Calculations on Cs2MoI3Br3 (space group P-3m1) (+2% biaxial strain in the (0001) plane) with r2SCAN yield an out-of-plane strain ε_⊥ for the (0001) orientation of -0.704 %.

Calculations on Mg2BaP2O8 (space group P-3) ((0001) plane strained biaxially by -1%) with HSE06 yield an out-of-plane strain ε_⊥ for the (0001) orientation of 1.057 %.